First-principles data

[r2SCAN] Ir in Fm-3m, No. 225, freestanding 0.19-nm-thick (100)-oriented thin film, 1 atomic layer (remark: this method missed its lab check on elements' work functions; the relaxation wasn't fully converged; magnetic here, unlike the bulk, perhaps spuriously): work function = 5.71 eV